compound, symmetry, theory, remark, harmonic mean of the directional hole effective masses [m₀]
ScTaO4 (scandium tantalate), P2/m, LDA, doubtful, 2.310
HgCd2PbSe4, I-42m, LDA, -, 0.879